First-principles data

Fe2CoPdNi2, (100) film, about 11 Å thick (on the ordered crystal's own axes) / DFT (PBEsol) / density of states within about 0.2 eV of the Fermi level 1.027 states/eV per atom / spin polarisation near the Fermi level -64.35 % / largest spin moment on one atom 2.975 μB
TaMn, (110)-oriented film, ~13 Å thick, outermost Mn replaced by Ru / DFT (PBEsol) / density of states within about 0.2 eV of the Fermi level 0.549 states/eV per atom
tetragonal Ru4Ir4Ni (I4/mmm), (001) surface plane, 7.5 Å slab / BEEF-vdW / density of states within about 0.2 eV of the Fermi level 1.264 states/eV per atom
monoclinic Ti2VPd8 (C2/m), (100) surface plane, 13.1 Å slab / DFT (r2SCAN) / density of states within about 0.2 eV of the Fermi level 0.728 states/eV per atom
PdNi4 (I4/mmm), (101) surface, 10.1 Å film / DFT (r2SCAN) / density of states within about 0.2 eV of the Fermi level 0.899 states/eV per atom / spin polarisation near the Fermi level -66.63 % / largest spin moment on one atom 1.031 μB
monoclinic Ta2WS5Se (Cm) / HSE06+D3(BJ) / density of states within about 0.2 eV of the Fermi level 0.434 states/eV per atom
PdAu4In (C2/m), (100) surface, 4.3 Å film / hybrid DFT (HSE06) (remark: doubtful) / density of states within about 0.2 eV of the Fermi level 0.272 states/eV per atom
tetragonal LaPdZnGa2 (I-4m2), (100) surface plane, 4.3 Å slab / r2SCAN+SOC / density of states within about 0.2 eV of the Fermi level 0.746 states/eV per atom
rhombohedral HfPd3 (R-3m), (0001) surface plane, 4.6 Å slab / r2SCAN+D3(BJ) / density of states within about 0.2 eV of the Fermi level 0.559 states/eV per atom
orthorhombic SrInSn4 (Immm), (010) surface plane, 7.0 Å slab / DFT (PBEsol) / density of states within about 0.2 eV of the Fermi level 0.438 states/eV per atom
Zr3Fe2Rh, (110)-oriented film, ~9 Å thick ({110} of the parent cubic lattice), outermost Fe replaced by Co / hybrid DFT (HSE06) / density of states within about 0.2 eV of the Fermi level 0.389 states/eV per atom / spin polarisation near the Fermi level -9.77 % / largest spin moment on one atom 2.023 μB
ThAsS (P4/nmm), (101) surface, 14.3 Å film / DFT (r2SCAN) / density of states within about 0.2 eV of the Fermi level 0.350 states/eV per atom
InGa4Bi, (11-20)-oriented film, ~7 Å thick, outermost Ga replaced by Sn / N12 (remark: doubtful) / density of states within about 0.2 eV of the Fermi level 0.548 states/eV per atom
U2O2Te (I4/mmm) / MS-B86bl (remark: doubtful) / density of states within about 0.2 eV of the Fermi level 1.651 states/eV per atom / spin polarisation near the Fermi level 98.78 %
hexagonal IrCo2Ni (P-6m2), (11-20) surface plane, 7.8 Å slab / DFT (r2SCAN) / density of states within about 0.2 eV of the Fermi level 0.906 states/eV per atom / spin polarisation near the Fermi level -62.81 % / largest spin moment on one atom 2.192 μB
orthorhombic ScZr2Co (Pnma), (001) surface plane, 8.5 Å slab / r2SCAN+rVV10 / density of states within about 0.2 eV of the Fermi level 1.319 states/eV per atom
MgGa2, (0001)-oriented film, ~10 Å thick, outermost Ga replaced by Al / DFT (LDA) (remark: doubtful) / density of states within about 0.2 eV of the Fermi level 0.450 states/eV per atom
orthorhombic WSi2C3 (Imm2), (010) surface plane, 19.1 Å slab / HLE17 / density of states within about 0.2 eV of the Fermi level 0.303 states/eV per atom
hexagonal VMoN2 (P-6m2), (11-20) surface plane, 5.6 Å slab / EV93 / density of states within about 0.2 eV of the Fermi level 0.719 states/eV per atom
tetragonal Ta4W5 (I4/mmm), (101) surface plane, 12.1 Å slab / hybrid DFT (HSE06) / density of states within about 0.2 eV of the Fermi level 0.633 states/eV per atom
Al5Se8 (F-43m), (001) surface, 5.2 Å film / DFT (PBEsol) / density of states within about 0.2 eV of the Fermi level 0.396 states/eV per atom
orthorhombic FeCo2B (Pnma), (010) surface plane, 9.8 Å slab / DFT (r2SCAN) / density of states within about 0.2 eV of the Fermi level 0.545 states/eV per atom / spin polarisation near the Fermi level -43.24 % / largest spin moment on one atom 2.893 μB
orthorhombic Cu2SnTe3 (Imm2) / MS-B86bl / density of states within about 0.2 eV of the Fermi level 0.119 states/eV per atom
hexagonal Mn2Fe5Co (P-6m2), (11-20) surface plane, 4.9 Å slab / hybrid DFT (HSE06) (remark: doubtful: the cells may differ in a second way, such as a distortion that only some of them made, so their differences needn't come from the stated change) / density of states within about 0.2 eV of the Fermi level 0.268 states/eV per atom / spin polarisation near the Fermi level -8.25 % / largest spin moment on one atom 4.159 μB